formula  case  functional  remark  C-I distance in the transition state (breaking bond) [Å]  magnitude of the transition state's imaginary frequency (rigid slab) [cm-1]  net Bader charge on the adsorbate in the transition state [e]  zero-point correction to the forward barrier [eV]
the reaction CH3CH2I* → C2H5* + I* on Rh(111) precovered with 9.9 F per nm²  1.01 nm² cell  rev-vdW-DF2  -  2.98  150  0.79  -0.09
the reaction CH3CH2I* → C2H5* + I* on Ir(111) precovered with 4.8 I per nm²  1.03 nm² cell  rev-vdW-DF2  further bonds break past the saddle  2.70  121  0.17  -0.15